First-principles data

| compound | space group | system | method | result |
|---|---|---|---|---|
| (010)-oriented BaMn3(PO4)3 surface | Imma | a half layer of O termination above a half layer of BaPO2, a half layer of O and MnO2 | DFT (r2SCAN) | outer atoms move out from slab middle (O) -0.19 Å |
| (100)-oriented CaRh2Sn2 surface | P4/nmm | CaRh2Sn2 termination above CaRh2Sn2 | DFT (r2SCAN) | outer atoms move out from slab middle (Ca) -0.35 Å |